With r2SCAN, we obtain for P at a vacancy trap site in molybdenum (Im-3m) (remark: not checked against measurements) a log10 of the vacancy concentration per host atom required to trap 50% of the P at 100 °C of -94.4, a log10 of the vacancy concentration per host atom required to trap 50% of the P at 400 °C of -52.7 and a log10 of the vacancy concentration per host atom required to trap 50% of the P at 800 °C of -33.4.